Compound; Symmetry; Theory; Volume [Å³ per atom]
Sr₃BiBO₃; P6₃/mmc; PBE; 22.0